Computed values

| formula | space group | case | functional | remark | result | experimental value |
|---|---|---|---|---|---|---|
| NaYBi2O6 | R3 | - | BLYP | - | theoretical lowest direct bandgap 0.741 eV | - |
| Hf4InB2P | P-6m2 | - | PBEsol | - | lowest optical phonon frequency at Γ (imaginary shown as negative) 58.21 1/cm; basal-plane resistivity due to electron-phonon scattering at 300 K 33.06 μΩ cm; phonon-induced electrical resistivity in the c direction at 300 K 456.1 μΩ cm; electron-phonon coupling constant λ 0.585; electron mean free path at 300 K 3.562 nm | - |
| PtSi2 | Fm-3m | - | HSE12+SOC | - | volume per atom 16 Å³/atom | - |
| TiFeCoAl | F-43m | - | vdW-DF2 | - | heat of formation -0.6 eV atom⁻¹ | - |
| La2Pd2GeAs | P-6m2 | - | PBEsol | - | basal-plane resistivity scaling figure of merit (ρ0λ) 19.97 10⁻¹⁶ Ω m²; (ρλ)_c 23.91 10⁻¹⁶ Ω m²; Poisson's ratio (Voigt–Reuss–Hill average) 0.339; isotropic aggregate VP 4.241 km s⁻¹; polycrystalline shear wave velocity 2.091 km s⁻¹; θD^el 249.4 K | - |
| Ba3Y | Cmmm | - | PBEsol | without LO-TO splitting | maximum zone-center phonon frequency (no LO-TO splitting) 104 1/cm | - |
| SrLaZnNbO6 | P1 | - | LDA | doubtful | me* 2.25 mₑ | - |
| HfTi2Te6 | P-31m | -1% biaxial strain in the (0001) plane | r2SCAN+D3(BJ) | - | lowest optical phonon frequency at Γ (imaginary shown as negative) 70.58 1/cm | - |
| LaYPt2B2N2 | P4mm | - | LDA | - | D(E) averaged from about 0.2 eV below to about 0.2 eV above EF 0.276 states/eV per atom | - |
| PdO2 | Pa-3 | - | LDA | doubtful: it includes the strain energy of another functional's geometry | heat of formation -0.2 eV atom⁻¹ | - |
| BaSrO4 | Cmmm | -1% biaxial strain in the (100) plane | LDA | - | volume per atom 14 Å³/atom | - |
| PbSb2O6-type CaSb2O6 | - | - | PET-OMat-S+D3(BJ) (machine-learned potential) | - | directionally averaged lattice thermal conductivity κL at 300 K 11.46 W/m-K; lattice contribution to the thermal conductivity normal to the c axis at 300 K 14.35 W/m-K; c-axis component of the lattice thermal conductivity tensor at 300 K 5.679 W/m-K; κl,avg (300 K, no isotope scattering) 11.58 W/m-K | - |
| YAgTe2 | P-3m1 | - | HSE06 | - | me* 0.55 mₑ | - |
| ZnP2 | P-3m1 | - | r2SCAN+rVV10 | - | mass density 4.512 g/cm3; mean distance to the closest neighbouring atom 2.434 Å; lattice parameter a 3.382 Å; lattice parameter c 4.731 Å; mean bond length between the Zn site and its 12 nearest neighbours 2.988 Å | ZnP2 (phase not stated): density = 3.51 g/cm³ |
| Mo3WO12 | Cm | +1.2% equibiaxial strain in (001) | r2SCAN | - | longest Mo–X distance (X = first-shell neighbor) 1.775 Å; out-of-plane strain normal to (001) -1.705 % | - |
| LaNiAs | P63/mmc | - | PBEsol | without LO-TO splitting | maximum zone-center phonon frequency (no LO-TO splitting) 239 1/cm | - |
| CuSn2GaO4 | C2/m | - | optB88-vdW | - | volume per atom 15 Å³/atom | - |
| Au3Pd2 | Immm | - | r2SCAN | - | volume per atom 16 Å³/atom | - |
| AlB2N3 | I-4m2 | +1% equibiaxial strain in (001) | r2SCAN | - | volume per atom 7 Å³/atom | - |
| CsKSe | P4/nmm | - | PBEsol | - | harmonic mean of the directional hole effective masses 1.455 mₑ; GH 7.06 GPa; Young's modulus (Voigt–Reuss–Hill average) 18.49 GPa; elastic stiffness constant C11 27.00 GPa; elastic stiffness constant C12 6.35 GPa | - |
| Ag2AlGaS4 | I-4 | - | r2SCAN | - | orientationally averaged electronic relative permittivity εr,∞ 5.715; n_avg (long-wavelength limit, mean over directions) 2.391; linear birefringence (e-ray index minus o-ray index) -0.068 | - |
| TiPtSi | P63mc | - | rev-vdW-DF2 | - | heat of formation -0.9 eV atom⁻¹ | - |
| Li2BaTiO4 | I-42m | +0.75% uniaxial deformation along [001] | PBEsol | - | volume per atom 13 Å³/atom | - |
| HgZn4Te5 | I-4m2 | +3.6% shear, axes [100] and [001] | PET-OMat-S (machine-learned potential) | - | lowest optical phonon frequency at Γ (imaginary shown as negative) 26.59 1/cm | - |
| Ni6TaSb | Cmmm | lattice fixed to that of Ni6BiSb | HSE06 | doubtful: it relaxed to a cell whose proportions differ from the given one's by over 8% | lowest optical phonon frequency at Γ (imaginary shown as negative) -34.43 1/cm | - |
| TiCu2 | P6/mmm | - | PBEsol | - | direction-averaged ρλ 8.534 10⁻¹⁶ Ω m²; basal-plane resistivity scaling figure of merit (ρ0λ) 10.49 10⁻¹⁶ Ω m²; (ρλ)_c 6.216 10⁻¹⁶ Ω m²; Poisson's ratio (Voigt–Reuss–Hill average) 0.315; isotropic aggregate VP 5.638 km s⁻¹; polycrystalline shear wave velocity 2.933 km s⁻¹ | - |
| CdZn2STe2 | I-4m2 | -3% uniaxial deformation along [001] | r2SCAN | - | lowest optical phonon frequency at Γ (imaginary shown as negative) 39.25 1/cm | - |
| RbMgInCl6 | P312 | - | r2SCAN+rVV10 | - | me* 0.77 mₑ | - |
| Sn2S3Se | P-1 | +0.8% equibiaxial strain in (100) | rVV10 | - | lowest optical phonon frequency at Γ (imaginary shown as negative) 59.76 1/cm | - |
| Li2BaSnO4 | I-42m | - | MGGAC | doubtful | harmonic mean of the directional hole effective masses 1.724 mₑ | - |
| LiNaAl2S4 | I-4 | - | HSE06 | - | theoretical lowest direct bandgap 4.882 eV | - |
| RbK2ScCl6 | R-3 | +1% uniaxial deformation along [11-20] | r2SCAN+D3(BJ) | without LO-TO splitting | maximum zone-center phonon frequency (no LO-TO splitting) 290 1/cm | - |